Simulation summary

1. a-SiO2 with 4.1 F/nm², tetrakis(ethylmethylamido)hafnium adsorbed, 1.45 nm² cell, gas at 10 Pa: transition-state theory on optB88-vdW//r2SCAN+rVV10 (remark: not checked against measurements; one patch of a glass that a learned potential made; the slab has a lower form) log10(equilibrium coverage) of the molecularly adsorbed species at 250 °C, as a fraction of sites and with reactions neglected -4.5
2. TiN (100), bare, tricarbonyl(cycloheptatriene)molybdenum adsorbed on a full inhibitor layer of bis(dimethylamino)dimethylsilane (bound by SiMe2(NMe2)2 → SiC4H12N* + C2H6N*; 1.1 per nm²), less one molecule per cell,, 1.78 nm² cell, gas at 10 Pa: transition-state theory on optB88-vdW//r2SCAN+rVV10 (remark: not checked against measurements; with estimated vibrations) log10(equilibrium coverage) of the molecularly adsorbed species at 250 °C, as a fraction of sites and with reactions neglected 0.0
3. clean Cu(111), bis(hexafluoroacetylacetonato)copper adsorbed on a full inhibitor layer of butanethiol (bound by BuSH → C4H9S* + ½ H2; 6.1 per nm²), 1.48 nm² cell, gas at 10 Pa: transition-state theory on r2SCAN+rVV10 (remark: not checked against measurements; with estimated vibrations) log10(equilibrium coverage) of the molecularly adsorbed species at 250 °C, as a fraction of sites and with reactions neglected -5.8
4. amorphous HfO2 with 6.7 OH per nm², carrying the product of Ru(dmbd)(CO)3 → Ru(dmbd)(CO)2* + CO, H2 adsorbed, 1.19 nm² cell, gas at 10 Pa: transition-state theory on rev-vdW-DF2//r2SCAN+rVV10 (remark: not checked against measurements; one patch of a glass that a learned potential made; the precursor's own reaction is doubtful) log10(equilibrium coverage) of the molecularly adsorbed species at 250 °C, as a fraction of sites and with reactions neglected -8.3
5. bare Ru(0001), trihydrido(trimethylamine)aluminium adsorbed on a full inhibitor layer of butanethiol (bound by BuSH → C4H9S* + ½ H2; 5.7 per nm²), less one molecule per cell,, 1.57 nm² cell, gas at 10 Pa: transition-state theory on rev-vdW-DF2//r2SCAN+rVV10 (remark: not checked against measurements; with estimated vibrations) log10(equilibrium coverage) of the molecularly adsorbed species at 250 °C, as a fraction of sites and with reactions neglected -8.8
6. model of the native oxide film on cobalt, wurtzite CoO(0001) with bridging OH at a surface density of 5.7 nm⁻², MoO2Cl2 adsorbed on a full inhibitor layer of butylphosphonic acid (bound by BuPO3H2 → PC4H10O3* + H*; 2.8 per nm²), less one molecule per cell,, 1.40 nm² cell, gas at 10 Pa: transition-state theory on optB88-vdW//r2SCAN+rVV10 (remark: not checked against measurements; this method nearly closes the oxide's gap; with estimated vibrations) log10(equilibrium coverage) of the molecularly adsorbed species at 400 °C, as a fraction of sites and with reactions neglected 0.0
7. Mo(110), with half a layer of O in threefold hollows (2×1), bis(ethylcyclopentadienyl)ruthenium adsorbed on a full inhibitor layer of butanethiol (bound by BuSH → C4H9S* + ½ H2; 5.0 per nm²), 1.82 nm² cell, gas at 10 Pa: transition-state theory on r2SCAN+rVV10 (remark: not checked against measurements; with estimated vibrations) log10(equilibrium coverage) of the molecularly adsorbed species at 250 °C, as a fraction of sites and with reactions neglected -7.2
8. amorphous Al2O3 surface with an OH density of 7.2 nm⁻², H2 adsorbed on a full inhibitor layer of butyl(dimethylamino)dimethylsilane (bound by SiMe2(nBu)(NMe2) + H* → SiC6H15* + C2H7N; 2.7 per nm²), 1.11 nm² cell, gas at 10 Pa: transition-state theory on r2SCAN+rVV10 (remark: this method missed its lab check on layers' densities and losses; one patch of a glass that a learned potential made; the slab has a lower form) log10(equilibrium coverage) of the molecularly adsorbed species at 250 °C, as a fraction of sites and with reactions neglected -9.1
9. clean W(110), H2 adsorbed on a full inhibitor layer of CF3COOH (bound by CF3COOH → C2OF3* + O* + ½ H2; 3.4 per nm²), 1.48 nm² cell, gas at 10 Pa: transition-state theory on rev-vdW-DF2//r2SCAN+rVV10 (remark: r2SCAN+rVV10 missed its lab check on layers' densities and losses) log10(equilibrium coverage) of the molecularly adsorbed species at 250 °C, as a fraction of sites and with reactions neglected -10.7
10. a-Si3N4 with 4.3 NH2/nm² and 4.3 NH/nm², Mo(C6H6)2 adsorbed on a full inhibitor layer of acetylacetone (enol) (bound by Hacac + NH2* → C5H7O2* + NH3; 3.4 per nm²), less one molecule per cell,, 1.16 nm² cell, gas at 10 Pa: transition-state theory on rev-vdW-DF2//r2SCAN+rVV10 (remark: not checked against measurements; a structure isn't fully relaxed; one patch of a glass that a learned potential made; the slab has a lower form; with estimated vibrations) log10(equilibrium coverage) of the molecularly adsorbed species at 250 °C, as a fraction of sites and with reactions neglected -7.4
11. H-passivated Ge(100)-2×1 with each dimer atom bonded to one H, MoCl5 adsorbed, 1.28 nm² cell, gas at 10 Pa: transition-state theory on r2SCAN+rVV10 (remark: not checked against measurements; an electron probably moves on adsorption) log10(equilibrium coverage) of the molecularly adsorbed species at 250 °C, as a fraction of sites and with reactions neglected -5.0
12. clean Rh(111), bis(ethylcyclopentadienyl)ruthenium adsorbed on a full inhibitor layer of butanethiol (bound by BuSH → C4H9S* + ½ H2; 7.0 per nm²), less one molecule per cell,, 0.99 nm² cell, gas at 10 Pa: transition-state theory on r2SCAN+rVV10 (remark: not checked against measurements; r2SCAN+rVV10's magnetism here may be an artefact; the reference layer relaxed to a lower form; with estimated vibrations) log10(equilibrium coverage) of the molecularly adsorbed species at 250 °C, as a fraction of sites and with reactions neglected -8.3
13. amorphous TiO2 with 4.1 OH per nm², carrying the product of O-H* + Ru(acac)3 → O-Ru(acac)2* + Hacac, H2 adsorbed, 1.46 nm² cell, gas at 10 Pa: transition-state theory on r2SCAN+rVV10 (remark: not checked against measurements; one patch of a glass that a learned potential made; the precursor's own reaction is doubtful) log10(equilibrium coverage) of the molecularly adsorbed species at 250 °C, as a fraction of sites and with reactions neglected -8.3